ScCoRhIn (F4̄3m); r²SCAN; occupation n_3d per Sc atom 1.8; Sc 3d-band center vs. EF (occupied states) -2.06 eV; occupation n_3d per Co atom 7.9; Co 3d-band center vs. EF (occupied states) -1.61 eV; occupation n_4d per Rh atom 8.4; Rh 4d-band center vs. EF (occupied states) -2.32 eV
Na₄Sc₃SbSe₈ (R3̄m); r²SCAN; occupation n_3d per Sc atom 1.6; occupation n_5s per Sb atom 1.9; centre of gravity of the occupied Sb 5s states with respect to the top of the valence band -7.96 eV; occupation n_5p per Sb atom 2.3; occupation n_4p per Se atom 4.9; centre of gravity of the occupied Se 4p states with respect to the top of the valence band -2.38 eV